crystal; space group; system; theory; remark; result
InGaZnO₄ in the amorphous state; -; "O atom (bonded to 2 Ga and 2 Zn; 2.97 Å from the defect) at an O vacancy (charge +2; the missing O was bonded to 2 In and 2 Zn; nearest metals Zn at 2.1 Å, In at 2.3 Å, In at 2.4 Å, Zn at 2.6 Å and Ga at 3.2 Å)"; DFT-r2SCAN; "such values missed their lab check; a learned potential made the glass"; "C_Q (e²qQ/h) of ¹⁷O 2.63 MHz; EFG asymmetry parameter η 0.60"
magnesium oxide; #225; O recoil, primary knock-on atom with 6 bonds to Mg, given 35.7 eV of kinetic energy along [-0.38 0.53 1], 33° from head-on with a bonded neighbor, aimed 1.1 Å wide of the Mg atom 1.8 Å ahead, one 184-atom simulation at 0 K; RPBE on r2SCAN geometries; not checked against measurements; total formation energy of the relaxed residual defects 9.80 eV
electron-impact polar dissociation of ZrO gas to O⁻ + Zr⁺; -; -; r2SCAN-D4//ωB97X-D3(BJ); "not checked against measurements; a ground state's spin is unsure; an atom's spin-orbit lowering may be too small"; thermochemical onset at 0 K 12.82 eV
single adsorbed W atom on W(110) surface-alloyed with Ga to 25% of the top layer; -; -; r2SCAN+rVV10; "not checked against measurements; the added element's arrangement is assumed"; "hopping barrier along the easiest diffusion direction 1.658 eV; exchange-mechanism migration barrier of the adatom at the surface 1.782 eV"